DFT results

V_N near the HfO2/GaN(0001) interface, 6.2 Å into the GaN from interface 2, the N face, (000-1), of GaN against HfO2, at a site bonded to 4 Ga by HSE06 (remark: one site in one model) → integrated spin density in charge state +1 0.00 μ_B, d(Ga–Ga), shortest across the vacancy in the +1 charge state 3.14 Å
a Si dangling bond (backed by two Si and one Ge) with B in place of the Si near the interface of SiO2 on Si0.5Ge0.5(001) strained to Si, 0.8 Å into the Si0.5Ge0.5 from interface 2 by HSE06 (remark: one site in one model) → integrated spin density in charge state -1 1 μ_B, closest-neighbor bond length of the B atom, to Si, charge state -1 2.024 Å, Q(B) from IAO analysis, charge state -1 -0.67 e, largest local magnetic moment by Hirshfeld analysis, on B, charge state -1 0.43 μ_B
F_i near the a-Al2O3/a-InGaZn4O7 interface, 7.0 Å into the amorphous InGaZn4O7 from interface 1, bonded to 1 In + 1 Zn at charge +1, bonded to 1 In + 1 Zn at charge -1 by HSE06 (remark: one site in one model) → integrated spin density in charge state 0 1 μ_B, closest-neighbor bond length of the F atom, to Zn, charge state 0 2.049 Å, Q(F) from IAO analysis, charge state 0 -0.67 e, largest local magnetic moment by Hirshfeld analysis, on O, charge state 0 0.66 μ_B
missing O atom near the interface of amorphous La2O3 with amorphous HfO2, 0.4 Å into the amorphous HfO2 from interface 2, at a site bonded to 3 Hf + 1 La by HSE06 (remark: one site in one model) → integrated spin density in charge state +1 1 μ_B, d(Hf–Hf), shortest across the vacancy in the +1 charge state 3.59 Å, largest local magnetic moment by Hirshfeld analysis, on Hf, charge state +1 0.46 μ_B
an N vacancy with added O near the interface of Si3N4 on the polar faces of GaN, 1.4 Å into the amorphous Si3N4 from interface 2, the N face, (000-1), of GaN against Si3N4 by HSE06 (remark: one site in one model) → integrated spin density in charge state -1 0.00 μ_B, closest-neighbor bond length of the O atom, to Si, charge state -1 1.601 Å, Q(O) from IAO analysis, charge state -1 -0.92 e
one F atom on free-standing graphene with a divacancy whose 4 rim atoms are replaced by O, at the transition state for passing through by HSE06-D3(BJ) on r²SCAN+rVV10 geometries (remark: the spin state depends on the k-mesh) → net spin magnetic moment μs 1 μ_B
O_i near the SiO2/4H-SiC interface on the polar c-plane faces, 7.2 Å into the 4H-SiC from interface 1, the Si face, (0001), of 4H-SiC against SiO2, bonded to 1 C + 2 Si at charge +2, bonded to 4 Si at charge -2 by HSE06 (remark: one site in one model) → integrated spin density in charge state 0 0.00 μ_B, closest-neighbor bond length of the O atom, to C, charge state 0 1.385 Å, Q(O) from IAO analysis, charge state 0 -0.68 e
N-vacancy–2H complex near the interface of an Al2O3 overlayer on GaN(0001), 0.9 Å into the GaN from interface 2, the N face, (000-1), of GaN against Al2O3 by HSE06 (remark: one site in one model) → integrated spin density in charge state 0 1 μ_B, largest local magnetic moment by Hirshfeld analysis, on Ga, charge state 0 0.24 μ_B
regular O atom (as a self-trapping site) near the interface of amorphous HfO2 on amorphous SiO2, 0.6 Å into the amorphous HfO2 from interface 2, at a site bonded to 1 Hf + 1 Si by HSE06 (remark: one site in one model) → integrated spin density in charge state 0 0.00 μ_B
one Br atom on suspended single-layer 1H-MoS2 with one upper-face S replaced by O, where it lands from below by RPBE-D3(0) on r²SCAN+rVV10 geometries → net spin magnetic moment μs 1 μ_B
N_Si–H complex near the Si(001)/Si4O5N2 interface, 2.1 Å into the Si from interface 1 by HSE06 (remark: one site in one model; its depth differs with its charge) → integrated spin density in charge state -2 0.00 μ_B
near-interface indium vacancy in the Al2O3/As-terminated In0.5Ga0.5As(001) stack, 5.4 Å into the In0.5Ga0.5As from interface 2, the lower As-terminated (001) face of In0.5Ga0.5As against Al2O3, at a site bonded to 4 As by HSE06 (remark: one site in one model; the defect moves or rebonds away from this site) → integrated spin density in charge state +1 0.00 μ_B, d(As–As), shortest across the vacancy in the +1 charge state 2.49 Å